DFT results

formula & symmetry & system & theory & remark & result \\
\hline
Cs2AgBi & Cmcm & - & PBE+D3(BJ) & - & effective mass of electrons 0.20 m₀ \\
ordered Ge0.5Si0.5O2(1 0 0) & P2_1 & 4.4 Å film & PET-OMAD-S+D3(BJ) (machine-learned potential) & - & surface energy γ 0.60 J m-2 \\
ZrSnS4 & Imma & (110) surface, 10.3 Å film & PET-OMAD-S (machine-learned potential) & - & surface energy γ 0.43 J m-2 \\
Zr2PtNi(0 1 0) & P2_1/m & 4.2 Å film & DFT (PBE) & - & E_vac − EF 4.01 eV \\
ordered Ta0.5Nb0.5P & Pc & - & MACE-MPA-0 (machine-learned potential) & without LO-TO splitting & highest Γ-point phonon frequency 309 cm-1 \\
SnGe2SeTe2 & P3m1 & (11-20) surface, 4.2 Å film & DFT (PBEsol) & - & EA 3.97 eV \\
ordered Ag5PS4I0.5Cl1.5 & Cm & - & DFT (PBE) & - & mass density 4.954 g/cc; nearest-neighbor distance averaged over all atoms 2.365 Å; a-axis lattice constant 12.96 Å; b lattice parameter 15.00 Å; cell parameter along the c axis 6.477 Å; ∠(a, c) of the conventional cell 119.8 ° \\
BeFeCo2 & Fm-3m & - & DFT (PBEsol) & - & max. atomic spin moment ms 2.485 μB; maximum zone-centre vibrational frequency of the computational cell 448.7 cm-1 \\
BiSb3Se3Te3 & Cm & free-standing 2D crystal, 2 layers & PBEsol+D3 & doubtful & EA 4.96 eV \\
Y2Pd2Pb & P4/mbm & (100) surface, 7.7 Å film & PET-OMat-S (machine-learned potential) & - & surface energy γ 0.98 J m-2 \\
SnF2(0 0 1) & P4_12_12 & 6.3 Å film & DFT (PBEsol) & - & EA 2.79 eV \\
SnSSe & P2_1/m & free-standing 2D crystal, 1 layer & PET-MAD-S 1.6+D3(BJ) (machine-learned potential) & - & cleavage energy 0.29 J m-2 \\